Computed values

With rVV10, we obtain for ReMo2SSe5 (Cm, monoclinic) a formation energy per atom of -0.47 eV atom⁻¹.
Calculations on a sheet of W2Nb2O11 (R-3m, rhombohedral) (thickness 1 layer) with rVV10 yield a formation energy per atom of -2.46 eV atom⁻¹.